When BaMgTe2 [Cmcm] is calculated with r²SCAN, the lowest optical phonon at the zone centre (negative if imaginary) is -34.96 cm⁻¹.
When CdZn₄Se₂Te₃ [R3m, No. 160] (+2% [11̄00] uniaxial strain, lateral dimensions fixed) is calculated with PET-OMat-S (machine-learned potential), the lowest optical phonon at the zone centre (negative if imaginary) is 23.81 cm⁻¹.
When Ga2AlNP2 [P3m1] is calculated with PET-OMAD-S+D3(BJ) (machine-learned potential), the lowest optical phonon at the zone centre (negative if imaginary) is 68.29 cm⁻¹.
We ran Stillinger-Weber (force field) on Cd₅SSe₂Te₂ [R3m, No. 160] and found that its lowest optical phonon at the zone centre (negative if imaginary) is 35.17 cm⁻¹.
When SbO [P3̄m1, No. 164] is calculated with HSE06+D3(BJ), the lowest optical phonon at the zone centre (negative if imaginary) is -234.1 cm⁻¹.
We ran r²SCAN on Ag₄Zn₂InGa [Cmmm, No. 65] and found that its lowest optical phonon at the zone centre (negative if imaginary) is 27.02 cm⁻¹.
When Ti₂Ru₃Al [P4/mmm, No. 123] is calculated with HSE, the lowest optical phonon at the zone centre (negative if imaginary) is 122.3 cm⁻¹.
We ran GGA-PBEsol on KYO₂ [P6₃/mmc, No. 194] and found that its lowest optical phonon at the zone centre (negative if imaginary) is 53.00 cm⁻¹, its mean lattice thermal conductivity at 300 K is 8.668 W/(m K), its lattice thermal conductivity across the c axis at 300 K is 10.74 W/(m K), its lattice thermal conductivity along the c axis at 300 K is 4.520 W/(m K) and its mean lattice thermal conductivity at 300 K with a single isotope of each element is 8.734 W/(m K).